Calculated properties

According to HSE, a pair made of an O monovacancy and S replacing O in m-HfO2 (O sites: CN = 3 to Hf, d_avg = 2.08 Å, and CN = 3 to Hf, d_avg = 2.08 Å, M = 1 μB (q = +3), 0 μB (q = +2), metastable at q = +2) (remark: it has rearranged away from the named sites; one charge is never the lowest (negative U); the host also self-traps holes; such energies were too low in their lab check) has a photon energy of vertical emission on hole capture at charge +2, if radiative of 0.09 eV and an E_abs for hole photoemission to the valence band from q = +3 (vertical) of 2.39 eV.
At the HSE06 ΔSCF on r2SCAN+rVV10 geometries level, an O atom (in C9H17N2O3Zr; bonded to H and O; donating an H bond to O) of the adsorbed product of the step O-Zr(C5H5)(NMe2)2* + O3 → O-Zr(C5H5)(NMe2)(NMeCH2-OOOH)* (earlier: ZrCp(NMe2)3 binds at O-H and loses NMe2 as HNMe2) on (101) face of alpha-cristobalite SiO2 carrying 4.9 hydroxyls per square nanometre as single silanols (adsorbate coverage of 0.61 per nm²) (remark: not checked against measurements; the product may have lower forms; less sure, as electrons probably drifted into a level that the hole pulls down) shows a ΔBE(O 1s) vs. O bonded to O in O3(g) of -2.55 eV.